Computed values

RbAg2AuS2 (space group C2/m, No. 12), C2/m order with 33% unlike pairs | r²SCAN+D4 (remark: doubtful: it includes the strain energy of another functional's geometry) | E_f: -0.5 eV per atom